DFT results

We ran r²SCAN+rVV10 on NdTe2Se (Cmcm) (remark: 4f levels left out) and found that its exfoliation energy is 23.9 meV/Å², its exfoliation energy is 55 meV/atom, its layer states at Fermi level is 0.16 per eV per atom, its layer work function is 4.87 eV and its layer thickness between outermost nuclei is 8.96 Å.
When the MnFeV4O12 (010) surface (C2) (top layer 2 O, then MnV2, from the bulk band edges) is calculated with r²SCAN+U, the electron affinity is 5.60 eV.
We ran r²SCAN with HSE06 band edges on O vacancy in Ba2InGaO5 (Imma) (site 8g at 0.25 0.01 0.25) (remark: further charges may be stable) and found that its zero phonon line (hole capture at charge +1) is 1.94 eV, its relaxation energy (hole capture at charge +1) is 0.78 eV, its mean phonon energy (hole capture at charge +1) is 45 meV, its lower bound on the Huang Rhys factor (hole capture at charge +1) is 17.5, its classical barrier to nonradiative capture (hole capture at charge +1) is 0.43 eV and its emission peak if radiative (hole capture at charge +1) is 1.16 eV.
We ran r²SCAN with HSE06 band edges on N on the Ge site in Sr5Ge2N6 (C2/c) (chemical potential limit: equilibrium with host decomposition phases) and found that its formation energy with Fermi level at valence band top (charge +1) is 1.47 eV, its formation energy with Fermi level at valence band top (charge -1) is 5.08 eV and its formation energy with Fermi level at valence band top (charge -2) is 7.79 eV.